Calculated properties

With DFT (r2SCAN), we obtain for Au5Sb in P-62m a field gradient Vzz (Sb) of -5.46 ×10²¹ V/m², a field gradient's asymmetry (Sb) of 0.00, a quadrupole coupling size (Sb) of 71.7 MHz and a highest NQR line (Sb) of 21.5 MHz.

With r2SCAN+rVV10, we obtain for TlHSO4 in P21/c a field gradient Vzz (Tl) of -2.89 ×10²¹ V/m², a field gradient's asymmetry (Tl) of 0.17, a field gradient Vzz (H) of 2.26 ×10²¹ V/m², a field gradient's asymmetry (H) of 0.20, a quadrupole coupling size (H) of 0.156 MHz and a highest NQR line (H) of 0.125 MHz.